crystal; system; method; remark; result
the gas-phase dissociation WCl5(AsH3) → WCl4(AsH3) + Cl; -; PBE0-D3(BJ)//ωB97X-D3(BJ); not checked against measurements; ΔE_diss(0 K) 2.67 eV
rutile-structured TiO2 with Ti-site Sn substitution (6 in 8 f.u.); one SQS supercell relaxed to zero stress, Cm symmetry; HSE06 on r2SCAN+rVV10 geometries; not checked against measurements; calculated band gap 3.78 eV
gas-phase reaction [BH2(OMe)]2 → 2 BH2(OMe); -; ωB97M(2)//PBE0-D3(BJ); not checked against measurements; Δ_dissH(298 K) 45.0 kJ mol⁻¹
zincblende indium monoantimonide; titanium substitutional on indium; HSE06 hybrid DFT; -; "Ti–Sb nearest-neighbour bond length for charge 0 2.75 Å; titanium displacement from the lattice site in the 0 charge state 0.12 Å"